formula; symmetry; system; functional; remark; result
CH4/Si(111):F, with each top-layer Si bonded to a single F; -; associative (non-dissociative) adsorption at 0.87 nm⁻²; r2SCAN+rVV10; an idealized termination; "deformation energy of the surface 0.00 eV; adsorbate contribution to the deformation energy 0.00 eV; E_int between the deformed adsorbate and surface -0.09 eV; change in nonlocal dispersion energy on adsorption -0.07 eV; change in zero-point vibrational energy on adsorption 0.02 eV; top harmonic vibrational wavenumber of the adsorbate 3148 cm⁻¹"
Co on Mo's site beside an adatom of H in free-standing monolayer 2H-MoS2; -; -; hybrid DFT (HSE06); such sites, shapes and spins missed their lab check; "nearest-neighbor Co–S distance in charge state -2 2.18 Å; net Bader charge of Co in the -2 charge state 0.61 e; nearest-neighbor H–S distance in charge state -2 1.35 Å; vertical distance of H above the outermost atomic plane, charge -2 1.12 Å; net Bader charge of H in the -2 charge state -0.04 e"
β-Ga2O3; C2/m; calcium–iron defect pair (Ca_Ga–Fe_Ga), ground-state structure at each charge state q; DD-r2SCAN; not checked against measurements; "Ω_rel for q = +1 with EF at the valence-band maximum 8.6 Å^3; relaxation volume in charge state +1 with the Fermi level at the conduction band minimum 15.8 Å^3"
amorphous gallium zinc oxide with an atomic Ga:Zn ratio of 1:5; -; O atom (bonded to 4 Zn at 1.94 to 2.16 Å), quenched sample no. 6, free of defects; DFT (r2SCAN); "such values missed their lab check; a learned potential made the glass"; "nuclear quadrupole coupling constant C_Q of ¹⁷O 3.61 MHz; EFG tensor asymmetry 0.08"
single Cu adatom at an A step (with a square microfacet) of Zr(0001); -; -; transition-state theory on PBEsol; the same calculation in r2SCAN+rVV10 missed its lab check on barriers; rate constant k(25 °C) per path for terrace hops 4.6e+10 s⁻¹
amorphous 4:1:1 indium-gallium-zinc oxide; -; "O atom (bonded to 2 In and 1 Ga; to 3 In and 1 Ga without the defect; 3.32 Å from the defect) at interstitial H (charge -1; as a hydroxyl; nearest metals Ga at 2.5 Å, Ga at 2.5 Å, In at 2.6 Å, In at 2.7 Å and In at 2.8 Å)"; DFT (r2SCAN); "not checked against measurements; a learned potential made the glass; the structure isn't a minimum in HSE06; metals trap two of the electrons, and in HSE06 such forms are almost never as stable as charge +1; without the cell's charged background, about 0.2 eV higher per unit of positive charge; with the core hole its sign may differ"; "initial-state contribution to the O 1s binding energy shift from the average over O atoms in the defect-free film -0.44 eV; initial-state oxygen 1s core-electron binding energy minus that of the same atom without the defect -1.29 eV"
zero-bias junction of FE Hf0.5Zr0.5O2(001) (Pca2_1) with Ta-terminated TaN(111) on both sides; -; 8 cation planes thick, ordered alloy, rock-salt TaN strained to fit the film, abrupt single-domain model, polarization counted from cubic fluorite, with 1/2 N added for each outermost cation at its top interface, polarized toward the top interface, at the interface that the polarization points toward; r2SCAN+rVV10; "not checked against measurements; an electrode reconstructed; the film became distorted at an interface; the film reconstructed here"; "interfacial Zr–Ta contact density (Zr in the film, Ta in the electrode) 13.9 per nm²; min. contact length (film Zr to electrode Ta) 2.97 Å; average contact length d_avg from zirconium in the film to tantalum in the electrode 3.55 Å; interfacial Hf–Ta contact density (Hf in the film, Ta in the electrode) 11.4 per nm²; min. contact length (film Hf to electrode Ta) 3.04 Å; average contact length d_avg from hafnium in the film to tantalum in the electrode 3.30 Å"
diffusion of the interstitial N along the coincidence interface of RuAl(110) with N-terminated TiN(111); -; 13:21 supercell match, relative rotation 11.3°, with the strain (1.7% and -1.2%) applied to TiN; RPBE; "the same calculation in r2SCAN missed its lab check; an idealized interface"; segregation energy of the defect from the RuAl lattice interior (negative = trapped at the boundary) -0.20 eV
amorphous gallium zinc oxide with an atomic Ga:Zn ratio of 1:2; -; O atom (bonded to 3 Ga and 1 Zn at 1.88 to 2.12 Å), quenched sample no. 4, free of defects; DFT (r2SCAN); "such values missed their lab check; a learned potential made the glass"; "nuclear quadrupole coupling constant C_Q of ¹⁷O 2.89 MHz; EFG tensor asymmetry 0.53"
elementary step SiH4* → SiH3* + H* on the Ni/Si-terminated NiSi(111) surface precovered by 1.9 Me-amd nm⁻²; -; 1.54 nm² cell, Me-amd: N,N'-dimethylacetamidinate; harmonic transition-state theory on optB88-vdW//rev-vdW-DF2; "the same calculation in rev-vdW-DF2 missed its lab check on clean surfaces' barriers; the layer rearranges into a higher form than its reference, and a lower one may exist; the search may have missed a lower arrangement of the layer"; lg(k_rev/s⁻¹) at 300 °C, site-normalised, unit coverages -0.2
Mo interstitial in a-GeS2; -; in charge state +1, EF = (E_VBM + E_CBM)/2, averaged over the most favourable site per cell; HSE06 on r2SCAN geometries; "not checked against measurements; a learned potential made the glass; the guest binds to a flaw of the glass in some cells"; dissolution energy with respect to a free Mo atom -5.23 eV
amorphous 5:1:3 indium-gallium-zinc oxide; -; "O atom (neighbours In at 2.06 Å (which has 4 O), In at 2.21 Å (6 O), In at 2.24 Å (5 O), In at 2.25 Å (6 O); 2.52 Å from the defect) at an O vacancy (charge +2; the missing O was bonded to 3 In and 1 Zn; nearest metals Zn at 2.2 Å, In at 2.4 Å, In at 2.5 Å, In at 2.6 Å and In at 3.0 Å)"; DFT (r2SCAN); "such values missed their lab check; a learned potential made the glass"; "nuclear quadrupole coupling constant C_Q of ¹⁷O -1.87 MHz; EFG tensor asymmetry 0.65"